| compound | space group | case | functional | remark | result | observed |
|---|---|---|---|---|---|---|
| Si₂CGe(112̄0) slab | P3m1 | 8.6 Å slab | DFT-PBE | - | IP 4.47 eV | - |
| Ta₆C₂N | P312 | - | DFT-r2SCAN | - | a 5.361 angstrom; c lattice constant 4.918 angstrom | - |
| MoGeSi | Cmmm | - | MACE-MPA-0 (machine-learned potential) | - | G_VRH 151.9 GPa; VRH Young's modulus 357.9 GPa | - |
| Ti₃HfCN₃ | R3m | neutral N on the C site (N(C)), 32-atom supercell | DFT-PBE | - | average displacement of first-nearest-neighbor atoms away from the defect site 0.011 angstrom; largest atomic shift in the host crystal 0.020 angstrom | - |
| Y2ScInN4 | I-4m2 | (100) surface, 9.6 Å film | DFT-PBE | - | IP 3.63 eV | - |
| Sc₂AlAs₃(001) slab | Immm | 11.5 Å slab | DFT-PBE | - | mean nearest-neighbour distance 2.609 angstrom; separation of the film's two opposite outermost atomic planes 9.874 angstrom; minimum interatomic distance 2.566 angstrom | - |
| Ga₄Se₃S | P3m1 | neutral Ga on the S site (Ga(S)), 32-atom supercell at -2.4% (0001) epitaxial strain | PBE+D3(BJ) | - | average displacement of first-nearest-neighbor atoms away from the defect site -0.026 angstrom; largest atomic shift in the host crystal 0.136 angstrom | - |
| Ga₅AlAs₆ | R3 | neutral Ga on the Al site (Ga(Al)), 48-atom simulation cell, with respect to the elemental phases | DFT-PBE | - | E_form 0.27 eV | - |
| Ga₄AlAs₅ | I4̄ | neutral As vacancy (V(As)) (next to 4 Ga), 40-atom simulation cell, with respect to the elemental phases | DFT-PBE | doubtful: it includes the strain energy of another functional's geometry | E_form 2.97 eV | - |
| CdHgSTe(112̄0) slab | P3m1 | 8.7 Å slab | DFT (LDA) | - | specific surface energy 0.24 J/m² | - |
| wurtzite CdS | - | - | SCAN | - | calculated E_gap 1.54 eV | band gap = 2.42 eV (hexagonal) |
| InAlAs₂(112̄0) slab | P3m1 | 10.4 Å slab | HSEsol | - | electron affinity 3.78 eV | - |
| PtPdGeSi | Pmc21 | (010) surface, 18.5 Å film | DFT-r2SCAN | doubtful: it includes the strain energy of another functional's geometry | specific surface energy 1.85 J/m² | - |
| rock-salt AgCl | Fm-3m | K substituting for Ag, 1 in 16 | DFT-PBEsol | doubtful | energy of substitution -2.86 eV | - |
| Ta₂NbIr(110) slab | Fm3̄m | 9.0 Å slab | DFT (LDA) | doubtful: it includes the strain energy of another functional's geometry | specific surface energy 2.96 J/m² | - |
| CaPt₃O₄ | Pm3̄n | - | PBE+rVV10L | - | DOS within ~0.4 eV of E_F 0.213 states/eV per atom | - |
| Ta₃Mo₂WN₆ | P3 | - | rVV10 | doubtful: the average over energy may be far from the value at the Fermi level itself, and can even change the other way | DOS within ~0.4 eV of E_F 0.470 states/eV per atom | - |
| HfO₂(001) slab | Pbca | 5.1 Å slab | DFT-r2SCAN | - | mean nearest-neighbour distance 2.005 angstrom; separation of the film's two opposite outermost atomic planes 4.210 angstrom; minimum interatomic distance 1.945 angstrom | - |
| PdNi | P6̄m2 | neutral Pd vacancy (V(Pd)), 36-atom supercell | DFT-PBEsol | - | average displacement of first-nearest-neighbor atoms away from the defect site -0.058 angstrom; largest atomic shift in the host crystal 0.065 angstrom | - |
| Ge₂SbAuTe₅ | P3m1 | I substituting for Te (I(Te)) (next to 6 Ge), 1 of 20 replaced | DFT (LDA) | - | DOS within ~0.4 eV of E_F 0.479 states/eV per atom | - |
| Ba₅Al₅Pb | P6̄m2 | neutral Ba vacancy (V(Ba)) (14-fold site), 33-atom simulation cell, with respect to the elemental phases | MS2 | doubtful: it includes the strain energy of another functional's geometry | E_form 1.79 eV | - |
| BaAg₂HfO₄ | C2/m | - | DFT-PBEsol | - | minimum interatomic distance 2.021 angstrom | - |
| Ge₃Si | P3m1 | Sn substituting for Ge (Sn(Ge)) (site 5 of 9), 1 of 27 replaced | RPBE | doubtful: it includes the strain energy of another functional's geometry | energy of substitution 0.29 eV | - |
| TaWS₄ | - | neutral W vacancy (V(W)) in a sheet, 36-atom supercell | DFT (LDA) | - | work function φ 6.06 eV | - |
| Al2SeS | Pmn21 | (100) surface, 7.5 Å film | DFT-PBE | - | IP 5.27 eV | - |
| RbAsO2 | Pbcm | - | HSE06@PBE | - | calculated E_gap 5.21 eV | - |
| Al₃PAs₂(112̄0) slab | P3m1 | 9.9 Å slab | vdW-DF-cx | - | calculated E_gap 0.81 eV | - |
| RuNiAl2 | Fm-3m | neutral Al-on-Ru antisite, 32-atom cell | DFT-PBE | - | DOS within ~0.4 eV of E_F 0.403 states/eV per atom | - |
| GeSi3C3Sn | R3m | - | DFT-PBEsol | - | DOS within ~0.2 eV of E_F 0.130 states/eV per atom; G_VRH 57.19 GPa; VRH Young's modulus 150.9 GPa; single-crystal elastic constant C11 234.1 GPa; single-crystal elastic constant C12 69.15 GPa; single-crystal elastic constant C13 86.14 GPa | - |
| HgZnTe₂(112̄0) slab | R3m | 6.7 Å slab | DFT-PBEsol | - | calculated direct band gap 1.090 eV | - |
| 4H-SiC(101̄0) slab | - | H-capped slab of thickness 5.3 Å | PBE+D4 | - | calculated direct band gap 3.393 eV | bulk SiC (3C, F-43m): smallest direct gap = 6.0 eV (298 K) |
| Co(111) slab | Fm3̄m | 10.0 Å slab | DFT-PBE | - | work function φ 5.10 eV | Co (fcc, Fm-3m): work function = 5 eV |